Simulation summary

- aqueous OH⁻ cleavage of the Si-Sb bond of the Si(OH)3-SbH2 cluster, a model of antimony-doped silicon, 3 extra explicit H2O, [etchant] = 1 M, associative pathway: PBE0-D3(BJ)/SMD//B3LYP-D4 (remark: this method missed its lab check; the change with temperature is unreliable) lg(k/s⁻¹) per bond from Eyring theory at 80 °C and c(etchant) = 1 mol/L 4.1
- aqueous cleavage of the Hf-O bond of Hf(OH)3-OZr(OH)3 (a cluster model of doped or mixed HfO2) by F⁻, 3 extra explicit H2O, [etchant] = 1 M, incoming ligand coordinates to the metal first: r²SCAN-D4/SMD//B3LYP-D4 (remark: this method missed its lab check; the change with temperature is unreliable; the metal has fewer neighbors than in many solids, so may react far more easily than its film; the metal may hold too few waters; ωB97M-V's barriers on metals are below measured ones; forms with a further bridge, which can be much lower, were left out) lg(k/s⁻¹) per bond from Eyring theory at 80 °C and c(etchant) = 1 mol/L 5.1
- H-covered Ge(001)-2×1, reaction GeH2(g) + H* → GeH3* (insertion in a surface bond) at a surface Sn atom next to Ge, 2.56 nm² cell: r²SCAN+rVV10 (remark: not checked against measurements) E_ads of the unreacted molecule (negative = bound) -1.08 eV, E_rxn (product vs. separated reactants) -2.51 eV
- the reaction Rh(EtCp)(cod)* → Rh(cod)* + (EtCp)* on Rh(211) precovered with 7.3 CO per nm², 1.78 nm² cell, cod: 1,5-cyclooctadiene: optB88-vdW//rev-vdW-DF2 (remark: the same calculation in rev-vdW-DF2 missed its lab check on clean surfaces' barriers; the clean surface was searched harder than the layer) difference in gas-referenced transition-state energy between the covered and clean surfaces (covered − clean) 1.28 eV